Task: estimate the r2SCAN meta-GGA result for Sr2AgIn (P21/m).
Answer: orbital-resolved DOS at EF for Sr 4d (eV⁻¹ per Sr atom) 0.51, orbital-resolved DOS at EF for Ag 4d (eV⁻¹ per Ag atom) 0.049, orbital-resolved DOS at EF for In 5s (eV⁻¹ per In atom) 0.022 and orbital-resolved DOS at EF for In 5p (eV⁻¹ per In atom) 1.18

Q: What does r2SCAN meta-GGA give for CS2SeY4 (P2/m)?
A: The bare intraband plasma frequency ħω_p is 3.48 eV, the lowest principal unscreened plasma frequency is 2.97 eV, the lowest bulk plasmon energy is 17.13 eV, the total solar absorptance of an opaque surface is 59 %, the visible light transmission (VLT) through a 10 nm film is 63 % and the hyperbolic bandwidth is 0.00 eV.

Task: estimate the r2SCAN meta-GGA result for Ag6Ga2La (P4/mmm).
Answer: 5d-projected electron count per La site in the occupied bands 2.1, DOS-weighted average of E − EF over occupied La 5d states -2.08 eV, 4f-projected electron count per La site in the occupied bands 0.1, DOS-weighted average of E − EF over occupied La 4f states -1.65 eV, 4d-projected electron count per Ag site in the occupied bands 9.8 and DOS-weighted average of E − EF over occupied Ag 4d states -4.85 eV

Task: estimate the r2SCAN meta-GGA result for BaPdAl3 (Cmcm).
Answer: bare intraband plasma frequency ħω_p 3.66 eV, lowest principal unscreened plasma frequency 3.38 eV, lowest bulk plasmon energy 11.51 eV, plasmonic figure of merit −ε′/ε″ at 633 nm 0.34, total solar absorptance of an opaque surface 39 % and visible light transmission (VLT) through a 10 nm film 34 %

Task: estimate the r2SCAN meta-GGA result for B6Hf2Ta (P6/mmm).
Answer: minimum B–B interatomic distance 1.79 angstrom, minimum Ta–B interatomic distance 2.47 angstrom and minimum Hf–B interatomic distance 2.49 angstrom

Task: estimate the r2SCAN meta-GGA result for LaRuSn2 (P2_1/m).
Answer: 5d-projected electron count per La site in the occupied bands 2.1, DOS-weighted average of E − EF over occupied La 5d states -2.23 eV, 4f-projected electron count per La site in the occupied bands 0.2, DOS-weighted average of E − EF over occupied La 4f states -1.54 eV, 4d-projected electron count per Ru site in the occupied bands 7.6 and DOS-weighted average of E − EF over occupied Ru 4d states -2.15 eV

Task: estimate the r2SCAN meta-GGA result for BiRh8Y3 (R3m) (remark: metallic, and in good metals electrons carry most of the heat).
Answer: ratio of bulk to shear moduli (K/G) 3.00, longitudinal sound velocity vL 4.80 km s⁻¹, shear wave velocity 2.30 km s⁻¹, mean sound speed 2.59 km s⁻¹, Debye temperature θD 297 K and minimum lattice thermal conductivity 0.77 W/(m K)

Task: estimate the r2SCAN meta-GGA result for RhTaTi2 (P4/mmm).
Answer: optical absorption per unit volume of a small spherical particle in water between 400 and 700 nm 13 μm²/μm³ and optical absorption per unit volume of a small spherical particle in water between 700 and 1350 nm 3.9 μm²/μm³

Task: estimate the r²SCAN+U result for Ag2BiCuF8 (P-1).
Answer: 4d-projected electron count per Ag site in the occupied bands 9.6, DOS-weighted average of E − EF over occupied Ag 4d states -1.78 eV, 6s-projected electron count per Bi site in the occupied bands 1.9, DOS-weighted average of E − EF over occupied Bi 6s states -8.25 eV, 6p-projected electron count per Bi site in the occupied bands 0.9 and DOS-weighted average of E − EF over occupied Bi 6p states -5.23 eV

Q: What does r2SCAN meta-GGA give for Cu6GaZn2 (C2/m)?
A: The ρλ figure of merit along the worst transport axis is 8.61 ×10⁻¹⁶ Ω m².

Task: estimate the r2SCAN meta-GGA result for BaGa3Os (Pm-3m).
Answer: Bader volume averaged over Ba sites 27.5 Å³, Bader volume averaged over Os sites 24.7 Å³ and Bader volume averaged over Ga sites 20.6 Å³

Task: estimate the r2SCAN meta-GGA result for Co2FeGa (P4/mmm).
Answer: modulus of rigidity (G) 101 GPa, E 260 GPa, ν 0.28, ρ 8.80 g/cm^3, bulk modulus under hydrostatic loading 197 GPa and universal anisotropy index (5G_V/GR + KV/KR − 6) 1.1

Q: What does r2SCAN meta-GGA give for CeCr6S8 (R-3)?
A: The V/N is 18.4 Å³/atom.

Q: What does r2SCAN meta-GGA give for Pd3S (Cmcm)?
A: The color coordinate L* is 74, the color coordinate a* is 8, the colour coordinate b* is 10 and the CIELAB chroma C* is 13.

Q: What does r2SCAN meta-GGA give for Cr3VW4 (P4/mmm)?
A: The orbital-resolved DOS at EF for V 3d (eV⁻¹ per V atom) is 0.97, the orbital-resolved DOS at EF for W 5d (eV⁻¹ per W atom) is 0.27 and the orbital-resolved DOS at EF for Cr 3d (eV⁻¹ per Cr atom) is 0.58.

Q: What does r2SCAN meta-GGA give for Mg4RhGa (C2/c)?
A: The V/N is 20.1 Å³/atom.

Task: estimate the r²SCAN+rVV10 result for Ag4Br8Ca (R-3m).
Answer: minimum Ag–Br interatomic distance 2.69 angstrom and minimum Ca–Br interatomic distance 2.85 angstrom

Q: What does r2SCAN meta-GGA give for As2CoSc3 (Pnma)?
A: The mean Bader charge on scandium atoms is 1.50 e, the mean Bader charge on cobalt atoms is -1.09 e and the mean Bader charge on arsenic atoms is -1.70 e.

Task: estimate the r²SCAN+rVV10 result for Cs3H2I3 (P-1).
Answer: energy spacing of the two uppermost valence bands 0.01 eV

Task: estimate the r2SCAN meta-GGA result for GaMg12Pd6 (R-3).
Answer: minimum Mg–Pd interatomic distance 2.73 angstrom and minimum Pd–Ga interatomic distance 2.78 angstrom

Q: What does r2SCAN meta-GGA give for δ-Ni3Ta?
A: The ε″ (interband, 0.5 eV) is 36, the ε″ (interband, 0.75 eV) is 32, the ε″ (interband, 1 eV) is 30, the ε″ (interband, 1.25 eV) is 31, the ε″ (interband, 1.5 eV) is 33 and the ε″ (interband, 2 eV) is 27.

Task: estimate the r2SCAN meta-GGA result for CGaMn6 (R-3).
Answer: V/N 12.9 Å³/atom

Task: estimate the r²SCAN+rVV10 result for K2USb2S6 (C2/m).
Answer: magnitude of the Sb quadrupole coupling constant 37.6 MHz and frequency of the uppermost Sb NQR line 10.2 MHz

Task: estimate the r2SCAN meta-GGA result for AgSr4Zn (P4/mmm).
Answer: principal component of the electric field gradient at the silver site -1.19 ×10²¹ V/m², EFG asymmetry parameter η at the Ag site 0.00, principal component of the electric field gradient at the zinc site 1.02 ×10²¹ V/m², EFG asymmetry parameter η at the Zn site 0.00, magnitude of the Zn quadrupole coupling constant 3.00 MHz and frequency of the uppermost Zn NQR line 0.899 MHz